DFT results

- triclinic TaNbPt14 (space group P-1, triclinic): DFT-r2SCAN density of states within about 0.4 eV of the Fermi level 0.752 states/eV per atom
- cubic LiRa2ReO6 (space group Fm-3m, cubic): DFT-r2SCAN (remark: doubtful) hole mass (harmonic mean over directions) 6.261 m_e
- trigonal H2Hg2O3 (space group P-3m1, trigonal), on the lattice of H2Cd2O3: rev-vdW-DF2 mean distance to the nearest neighbour 1.580 Å, mean distance from the Hg site to its 6 nearest neighbours 2.389 Å
- Mg4ZnSSe4 (space group P1), -1% uniaxial strain along [001]: DD-RSH-CAM calculated band gap 4.1 eV
- tetragonal Fe6InSb (space group P4/mmm, tetragonal), +1.2% biaxial strain in the (001) plane: PET-OMat-S (machine-learned potential) energy relative to the unstrained cell 1.647 meV/atom, mean in-plane stress, positive in tension 1.518 GPa
- rhombohedral InBO3 (space group R-3c, rhombohedral), on the lattice of FeBO3: TPSS calculated band gap 4.5 eV; vs lab value: unstrained InBO3 (calcite type, R-3c): band gap 5.3 eV (powder)
- Ti4Pt5Pd (space group P4/mmm): PET-MAD-S 1.6 (machine-learned potential) formation energy -0.9 eV/atom
- Ni2In (space group Fd-3m): M06-SX calculated band gap 0.0 eV
- tetragonal Ta3Nb4 (space group I4/mmm, tetragonal): DFT-r2SCAN formation energy 0.0 eV/atom
- trigonal Ti5Mo (space group P-3m1, trigonal): DFT-PBEsol volume 16 Å³/atom
- SrCaFeN2 (space group C2/m), -2.25% uniaxial strain along [100]: DFT-r2SCAN volume 17 Å³/atom
- tetragonal W5Ge3 (space group I4/mcm, tetragonal), -3% biaxial strain in the (001) plane: DFT-r2SCAN density of states within about 0.4 eV of the Fermi level 0.609 states/eV per atom, energy relative to the unstrained cell 41.62 meV/atom, mean in-plane stress, positive in tension -14.58 GPa
- cubic LiNbRhTl (space group F-43m, cubic): RPA@r²SCAN formation energy -0.2 eV/atom
- rhombohedral Ti3VCrN5 (space group R3m, rhombohedral): HSEsol density of states within about 0.2 eV of the Fermi level 0.214 states/eV per atom, spin polarisation near the Fermi level -35.04 %, largest spin moment on one atom 2.474 μB
- triclinic CsB3S5 (space group P1, triclinic), +3% uniaxial strain along [100]: MACE-MPA-0 (machine-learned potential) volume 25 Å³/atom
- NiPtPdCu (space group F-43m): AM05 density of states within about 0.2 eV of the Fermi level 1.253 states/eV per atom, mean Fermi velocity 2.055 10⁵ m/s, spin polarisation near the Fermi level -54.01 %, largest spin moment on one atom 0.792 μB
- trigonal CGe8Si3 (space group P3m1, trigonal): MACE-MPA-0 (machine-learned potential) shear modulus (Hill average) 40.21 GPa, Young's modulus (Hill average) 102.4 GPa, elastic constant C11 128.4 GPa, elastic constant C12 52.10 GPa, elastic constant C13 39.67 GPa, elastic constant C33 159.9 GPa
- orthorhombic CdHgZn2Te4 (space group Amm2, orthorhombic), Cm order with 46% unlike pairs: DFT-r2SCAN volume 32 Å³/atom
- hexagonal U2NiZnSn2 (space group P-6m2, hexagonal), +2% biaxial strain in the (0001) plane: WC density of states within about 0.2 eV of the Fermi level 1.293 states/eV per atom, spin polarisation near the Fermi level 27.33 %, largest spin moment on one atom 2.055 μB
- MgScSi6 (space group P4/mmm), on the lattice of MgScGa6: DFT-r2SCAN calculated band gap 0.0 eV
- Sc2O3 (space group C2/m): DFT-r2SCAN mean electron effective mass 2.57 m_e
- Au2In4Sb (space group I4mm): PET-OMAD-S (machine-learned potential) volume 23 Å³/atom
- orthorhombic Ta3NbW2Ag2 (space group Pmm2, orthorhombic), at 3 GPa: SOGGA density of states within about 0.2 eV of the Fermi level 0.817 states/eV per atom
- NbRu4Mo (space group C2/m): DFT-r2SCAN mean distance from the Ru site to its 8 nearest neighbours 2.715 Å